Computed values

Crystal & Space group & Case & Functional & Result \\
\hline
hexagonal Fe₃Sc₂Si & P6₃/mmc, No. 194 & double counting: fixed, kelvin: 600 & r²SCAN+DMFT at 600 K with a fixed double counting, paramagnetic & DMFT gap in the paramagnetic phase 0.0 eV \\
orthorhombic Fe₅GeNi₆ & Immm, No. 71 & double counting: fixed, kelvin: 600 & r²SCAN+DMFT at 600 K with a fixed double counting, paramagnetic & DMFT gap in the paramagnetic phase 0.0 eV \\
HfCoGe & Pnma & double counting: fixed, kelvin: 600 & r²SCAN+DMFT at 600 K with a fixed double counting, paramagnetic & DMFT gap in the paramagnetic phase 0.0 eV; DMFT mass enhancement 1.36; DMFT Sommerfeld coefficient per mole of formula units 8.5 mJ/(mol K²); largest long-lived local moment of the paramagnet along a single axis from dynamical mean-field theory 0.25 μB \\
tetragonal Ca₂F₆Mn & I4/mmm, No. 139 & double counting: following, kelvin: 600 & r²SCAN+DMFT at 600 K, paramagnetic & DMFT gap in the paramagnetic phase 7.8 eV; largest long-lived local moment of the paramagnet along a single axis from dynamical mean-field theory 4.90 μB \\
MnCo10B3 & Fm-3m & double counting: fixed, kelvin: 600 & r²SCAN+DMFT at 600 K with a fixed double counting, paramagnetic & DMFT gap in the paramagnetic phase 0.0 eV; largest long-lived local moment of the paramagnet along a single axis from dynamical mean-field theory 3.21 μB; largest equal-time local moment along one axis in DMFT 3.47 μB \\